DFT results

When the entrance-channel complex of the gas-phase Nb(OH)F4 + H2O → Nb(OH)2F3 + HF protolysis (spin multiplicity 1) is calculated with ωB97X-D3(BJ), the r(Nb–F) of the scissile bond is 1.88 Å, the Mayer bond order of the Nb–F bond broken in the reaction is 0.89, the r(H–O) of the scissile bond is 0.97 Å, the Mayer bond order of the H–O bond broken in the reaction is 0.95, the distance between the Nb and O atoms that become bonded in the reaction is 2.31 Å and the Nb-O Mayer bond order (bond formed by the reaction) is 0.33.